formula	system	method	remark	result
Al + Al system (two neutral atoms in free space)	most stable electronic state found, E = 0 for the dissociated atoms	scalar-relativistic CCSD(T)	not checked against measurements	pair potential V(r) at r = 0.1 Å 12490.2 eV; pair potential V(r) at r = 0.125 Å 8771.7 eV; pair potential V(r) at r = 0.15 Å 6475.4 eV; pair potential V(r) at r = 0.2 Å 3830.8 eV; pair potential V(r) at r = 0.25 Å 2414.3 eV; pair potential V(r) at r = 0.3 Å 1602.6 eV
isolated neutral Ar–Rh atom pair	lowest of the calculated electronic states	scalar-relativistic r²SCAN	-	gap from the lowest to the next electron configuration found with the atoms 1.4 Å apart 0.52 eV; gap from the lowest to the next electron configuration found with the atoms 1.5 Å apart 0.36 eV; gap from the lowest to the next electron configuration found with the atoms 1.6 Å apart 0.09 eV; gap from the lowest to the next electron configuration found with the atoms 1.8 Å apart 0.29 eV; gap from the lowest to the next electron configuration found with the atoms 2 Å apart 0.33 eV; gap from the lowest to the next electron configuration found with the atoms 2.2 Å apart 0.26 eV
adsorbate-free CoSi2(111) cut to expose an intact Si-Co-Si sandwich layer	surface Si atom (bonded to 3 Co and 3 Si, and to Cl of the adsorbate; 0.1 Å below the adsorbate-free surface's top heavy atom) beside reacted SiMeCl3 (split into CH3Cl2Si (on Co and Si) and Cl (on Co and Si)), areal coverage of 0.91 per square nanometer	r²SCAN+rVV10	other products may be lower	distance from Si to its nearest bonded Co neighbour 2.21 Å; maximum bond distance r_max(Si–Co) 2.33 Å; min. Si-Si bond distance 2.53 Å; longest Si–Si bond length 2.58 Å; bond length between surface Si and adsorbate Cl 2.17 Å
polar orthorhombic HfO2 (S.G. 29, Pca21), 3.12% O site vacancies, uncompensated	no external stress, supercell composition Hf32O62	DFT (PBEsol)	not checked against measurements	lattice constant a 5.227 Å; b lattice parameter 5.014 Å; lattice constant c 5.022 Å
SiIOC(CH3)(CHC(CH3)(O))(ads) → SiOC(CH3)(CHC(CH3)(O))(ads) + I(ads) on CoSi(100) (Co/Si-terminated)	-	harmonic transition-state theory on r²SCAN+rVV10//rev-vdW-DF2	the same calculation in rev-vdW-DF2 missed its lab check on barriers; close to its periodic image, so may depend on the cell's size; the slab's lower magnetic state isn't used	log10 of the forward rate constant in s⁻¹ at 200 °C 4.5; log10 of the forward rate constant in s⁻¹ at 300 °C 5.9; log10 of the forward rate constant in s⁻¹ at 400 °C 6.9
reaction Rh(cod)(Cp)* + O* → Rh(cyclo[CH2CH2CHCHCH2CHCHCH])(Cp)* + OH* on Rh(111) precovered with 7.6 O per nm²	1.57 nm² cell, cod: 1,5-cyclooctadiene	optB88-vdW//rev-vdW-DF2	the same calculation in rev-vdW-DF2 missed its lab check on clean surfaces' barriers; the layer rearranges into a higher form than its reference, and a lower one may exist; the search may have missed a lower arrangement of the layer; the clean surface's cell may differ in width; it binds differently on the clean surface	coverage-induced shift of the transition-state energy from its clean-surface value, both relative to the gas phase 0.32 eV
adsorbed NH3 on Mo(321) with preadsorbed C at 9.0 atoms/nm²	in-plane cell area 1.11 nm²	rev-vdW-DF2	the surface itself rearranges; the search may have missed a lower arrangement of the layer; may include a further rebuilding of the surface	adsorbate net charge from Bader charge analysis 0.12 e; Δφ on adsorption -0.88 eV; highest harmonic vibrational frequency of the adsorbate 3459 cm⁻¹
bare TiN(100)	reaction [C6H5N]H* + HfCl4 → [C6H5N]HfCl3* + HCl at a full inhibitor layer of aniline (bound by aniline → C6H6N* + ½ H2; 4.5 per nm²), less one molecule per cell,, 1.78 nm² cell, gas at 10 Pa	transition-state theory on rev-vdW-DF2//r²SCAN+rVV10	not checked against measurements; from a constrained structure, not a true saddle; the products lie above the transition state; with estimated vibrations	lg(k/s⁻¹) for the reaction starting from the adsorbed state, 250 °C 0.8